Calculated properties

| crystal | case | functional | remark | result |
|---|---|---|---|---|
| the aqueous cleavage of the Si-N bond of SiF3-NHSiH3 (a cluster model of silicon nitride) by HF2⁻ | 3 further explicit waters, etchant at 1 mol/L, associative path | B3LYP-D4/C-PCM | this method missed its lab check; ωB97M-V's Si-N barriers are far below those from measured etch rates | G(top) − G(bottom) at 25 °C for the two points that set the ωB97M-V barrier 27.5 kJ/mol |
| reaction cyclo[C(CH2CH3)(Si)CHCHCHCH]* → (EtCp)* + Si* on Ni/Si-terminated NiSi(111) | - | optB88-vdW//rev-vdW-DF2 | not checked against measurements | reaction energy for separately adsorbed reactants and products -0.74 eV |
| amorphous 4:2:3 indium-gallium-zinc oxide | O atom (neighbours Zn at 1.87 Å (which has 3 O), In at 2.08 Å (4 O), In at 2.17 Å (6 O); 2.66 Å from the defect) at an O vacancy (charge +1; the missing O was bonded to 2 In and 2 Zn; nearest metals In at 1.9 Å, Zn at 2.2 Å, In at 2.3 Å, Zn at 2.6 Å and In at 3.4 Å) | LAK on r2SCAN geometries | a learned potential made the glass; this form is never the stable one in HSE06 | s-orbital spin population in the atom's PAW sphere 0.005 electrons; p-electron spin moment of the atom within its PAW sphere 0.062 electrons |
| single Hf adatom on a free-standing pristine 1T-ZrS2 monolayer | where it lands | r2SCAN+rVV10 | - | electrons lost by Hf according to Bader charge analysis 1.56 e; Hirshfeld moment on Hf 0.14 Bohr magnetons; total magnetisation 2 Bohr magnetons; nearest-neighbor Hf–S distance 2.37 angstrom; nearest-neighbor Hf–Zr distance 3.22 angstrom |
| m-HfO2 | lanthanum-vacancy pair (La_Hf–v_O), charge 0, spin 1/2, on the O site with 3 Hf at a mean 2.08 Å, about C1 symmetry, nucleus: La with 7 O at 2.23 to 3.13 Å, part of the defect, 3.74 Å from the atom with the most spin | HSE | - | net spin within the atom's Voronoi cell 0.202 electrons; s-orbital spin population in the atom's PAW sphere 0.008 electrons; atomic p spin population ρp (PAW sphere) 0.019 electrons; atomic d spin population ρd (PAW sphere) 0.049 electrons; f component of the site's PAW-sphere spin magnetisation 0.010 electrons |
| bare Ru(0001) versus hydroxylated monoclinic ZrO2(-111), with 4.5 bridging OH per nm² | initial uptake of bis(cyclopentadienyl)ruthenium with no inhibitor, precursor at 10 Pa | transition-state theory on rev-vdW-DF2//r2SCAN+rVV10 (no better than guessing on published processes) | this method missed its lab check on sticking probabilities; first steps on ideal surfaces, not a film's selectivity; this approach missed its lab check on selectivity; uptake on Ru(0001) may be too high; uptake on ZrO2 may be too high | log10 of the uptake selectivity for Ru(0001) over ZrO2 (ratio of rates) at 150 °C 19.0; log10 of the uptake selectivity for Ru(0001) over ZrO2 (ratio of rates) at 250 °C 16.2; log10 of the uptake selectivity for Ru(0001) over ZrO2 (ratio of rates) at 350 °C 14.3 |
| Co (0001), bare | reaction [C5H7O2]* + Ru(tmm)(CO)3 → [C5H7O2]Ru(tmm)(CO)2* + CO (Ru(tmm)(CO)3 = tricarbonyl(trimethylenemethane)ruthenium) at a full inhibitor layer of acetylacetone (enol) (bound by Hacac → C5H7O2* + ½ H2; 2.7 per nm²), 1.47 nm² cell | r2SCAN+rVV10 | not checked against measurements; an unconfirmed saddle | transition-state level, with the zero of energy at the separated reactants 1.64 eV; activation barrier from the adsorbed state 2.18 eV |
| amorphous SiO2 film surface with an areal OH density of 4.1/nm² | reaction O-[C3H9Si]* + RuCp2 → O-Ru(C5H5)* + [C3H9Si]C5H5 (RuCp2 = bis(cyclopentadienyl)ruthenium) at a full inhibitor layer of (dimethylamino)trimethylsilane (bound by SiMe3(NMe2) + H* → SiC3H9* + C2H7N; 2.8 per nm²), less one molecule per cell,, 1.45 nm² cell, gas at 10 Pa | transition-state theory on ωB97M-V//r2SCAN+rVV10 | not checked against measurements; a higher saddle may lie on the way; an unconfirmed saddle; one patch of a glass that a learned potential made; the slab has a lower form; with estimated vibrations | log10 of the forward rate constant from the adsorbed state (s⁻¹) at 250 °C -28.0 |